Simulation summary

YSc3Al2N6 (space group C2), -2% biaxial strain in the (001) plane by HSEsol => calculated smallest direct gap 2.428 eV